DFT results

| formula | symmetry | theory | remark | result | observed |
|---|---|---|---|---|---|
| CsSnICl2 | P4/mmm, #123 | optB88-vdW | - | aggregate shear-wave velocity VS 1.555 km/s; θD from the mean sound velocity 151.3 K | - |
| rock-salt CaTe | Fm-3m | PBEsol+D3(BJ) | doubtful: it includes the strain energy of another functional's geometry | ΔHf -1.7 eV/atom | formation enthalpy = -263.6 kJ/mol, or -1.366 eV/atom (B1, 298.15 K) |
| Ti4PdPt3Sn2Si2 | Cmm2, #35 | PBEsol | - | effective mass of electrons 1.25 m_0 | - |
| Rb2TeBr6 | Fm-3m, #225 | r2SCAN | - | frequency of the highest optical mode at Γ in the computed cell 191.2 cm^-1 | - |